First-principles data

compound; space group; case; functional; remark; isotropic ¹¹⁵In hyperfine coupling a [MHz]; axial ¹¹⁵In hyperfine coupling b (A∥ = a + 2b) [MHz]
bixbyite indium(III) oxide; No. 206; sulfur-for-oxygen substitution, charge +1, spin 1/2, about C1 symmetry, nucleus: In with 6 O at 2.11 to 2.33 Å, 4.58 Å from the atom with the most spin; r2SCAN on HSE06 geometries; "this charge is never the stable one; the isotropic part lacks core polarization"; -88.0; 5.68
IGZO; No. 10; tungsten-for-indium substitution neighboring an indium-site vacancy, Ga and Zn ordered in rows, charge +1, spin 1/2, on the In site with 6 O at a mean 2.19 Å and the In site with 6 O at a mean 2.19 Å, about C1 symmetry, nucleus: In with 6 O at 2.14 to 2.22 Å, 5.06 Å from the atom with the most spin; DD-PBE0 on HSE06 geometries; the isotropic part lacks core polarization; -5.34; 0.28